Simulation summary

PET-OMat-S (machine-learned potential) predicts that Fe<sub>3</sub>Ni<sub>5</sub> in Amm2 has a formation energy per atom of 0.0 eV per atom.